DFT results

trigonal Ba₃CaFe₂O₉ (space group P3̄m1) / DFT (PBEsol) (remark: without LO-TO splitting) / maximum zone-center phonon frequency (no LO-TO splitting) 746 1/cm
tetragonal MoO₆Y₂ (space group I4̄2m) / TM (remark: doubtful) / hole effective mass m_h* harmonically averaged over directions 2.279 m_e
rhombohedral Cs₂N₂S (space group R3̄m) / PET-MAD-S 1.6+D3(BJ) (machine-learned potential) / lowest q = 0 optical phonon frequency ν_opt (minus sign if imaginary) 60.79 1/cm
alpha-zinc pyrovanadate (space group C2/c), strained +0.75% in shear between [010] and [100] / DFT (PBEsol) / E_strained − E_unstrained 0.055 meV/atom / shear stress σ_s 0.178 GPa